Computed values

We ran DFT (LDA) on Al$_4$RhCo$_3$ (No. 229) (in the Ru$_3$RhAl$_4$ lattice) and found that its net spin moment is 0.00 Bohr magnetons per atom. We ran DFT (LDA) on BiSnNi$_3$ (No. 187) and found that its cell volume per atom is 15.7 Å3/atom. Measurements on Ta (Im-3m) find a C44 of 82 GPa (bcc). When Ta (Im-3m) is calculated with rSCAN, the elastic constant C$_{44}$ is 72.66 GPa. When a sheet of GaInS$_2$ (biaxially strained in plane by -1%) is calculated with RPBE, the strain-induced change in total energy is 1.482 meV per atom and the mean in-plane 2D stress (positive = tensile) is -0.790 N/m. When ZrSiO4 (P-4m2) is calculated with DFT-PBEsol, the effective mass of electrons is 0.34 m₀. When GeBi$_3$SbTe$_7$ (No. 156) (biaxial ε$_∥$ = +1.2%, (0001) plane) is calculated with DFT (LDA), the calculated lowest direct bandgap is 0.330 eV. When Zr$_4$Hf$_2$C$_3$N$_3$ (No. 12) (+2.4% biaxial (100) strain at constant perpendicular cell length) is calculated with DFT-PBE, the average distance from each atom to its closest neighbor is 2.317 angstrom, the minimum first-shell distance around Zr is 2.323 angstrom and the longest Zr bond length in the first coordination shell is 2.394 angstrom. When Al$_2$NiTa (No. 139) is calculated with SevenNet-l3i5 (machine-learned potential), the lowest Γ-point phonon frequency excluding acoustic modes (imaginary reported as negative) is -87.46 cm⁻¹.